| formula | symmetry | case | theory | remark | net moment [μB per atom] |
|---|---|---|---|---|---|
| tetragonal GaMn2Ta | P4/mmm, No. 123 | +3.6% biaxial strain in the (001) plane | DFT (r2SCAN) | doubtful: the cells may be in different spin or electronic states, so their differences needn't come from the stated change | 1.04 |
| FeCuC5N6O | I4mm | - | PBEsol+SOC | - | 0.07 |
| MnFeGe | Pmmn | at 4 GPa | DFT (LDA) | - | 1.55 |
| trigonal AgCo4Ti3 | P3m1, No. 156 | - | rMS-RPBEl | - | 0.72 |